formula & case & functional & remark & base-10 logarithm of the Arrhenius A factor for reaction from the adsorbed precursor state in s⁻¹ at 250 °C & log10 of the rate constant from the adsorbed state in s⁻¹ at 250 °C \\
\hline
clean (110) facet of W & reaction Hf(MeCp)2Me2 → Hf(MeCp)Me2* + MeCp* (Hf(MeCp)2Me2 = dimethylbis(methylcyclopentadienyl)hafnium) at a full inhibitor layer of butanethiol (bound by BuSH → C4H9S* + ½ H2; 6.1 per nm²), less one molecule per cell,, at a gas pressure of 10 Pa, in a 1.48 nm² simulation cell & transition-state theory on r²SCAN+rVV10 & not checked against measurements; from a constrained structure, not a true saddle; the inhibitors move aside, over an unknown barrier; the reference layer relaxed to a lower form; with estimated vibrations & 11.3 & -47.3 \\
amorphous SiO2 with 4.1 OH per nm² & reaction Si(OH)(OtBu)3 → C12H27O4Si* + H* (by O-H scission; Si(OH)(OtBu)3 = tris(tert-butoxy)(hydroxy)silane) at a full inhibitor layer of (dimethylamino)trimethylsilane (bound by SiMe3(NMe2) + H* → SiC3H9* + C2H7N; 2.8 per nm²), less one molecule per cell,, 1.45 nm² cell, gas at 10 Pa & transition-state theory on r²SCAN+rVV10 & not checked against measurements; one patch of a glass that a learned potential made; the slab has a lower form; with estimated vibrations & 12.0 & -3.3 \\